Crystal  Case  Method  Remark  Standard deviation over samples of the formation energy at the most stable site (charge +1) [eV]  Standard deviation over samples of the formation energy at the most stable site (charge -1, counting only the hydride at -1) [eV]
interstitial H in amorphous In-Hf oxide (In:Hf = 5:1)  Fermi level at the conduction band minimum, against ½H2  DFT-r2SCAN  a learned potential made the glass; not checked against measurements  0.15  0.11
interstitial H in amorphous In-Ga-Sn-Zn oxide (In:Ga:Sn:Zn = 2:1:1:2)  Fermi level at the conduction band minimum, against ½H2  HSE06 (relaxed in HSE06)  a learned potential made the glass; not checked against measurements  0.20  0.31